Simulation summary

We ran DFT-LDA on CaCu2Sn2 in C2/m, #12 (-1.5% [001] uniaxial strain) and found that its average DOS within approximately ±0.2 eV of the Fermi level is 0.373 states/eV per atom. We ran HSE06+BSE on AlB5N6 in P3m1, #156 and found that its ground-state direct-exciton binding energy is 0.779 eV, its energy of the lowest optically active exciton is 5.515 eV and its refractive index at 589 nm including excitonic effects is 2.145. We ran DFT-LDA on Au2In2BiSb in P-4m2, #115 and found that its calculated electronic band gap is 0.00 eV. We ran HSE on AlW2Mo5 in I4/mmm, #139 and found that its calculated electronic band gap is 0.00 eV.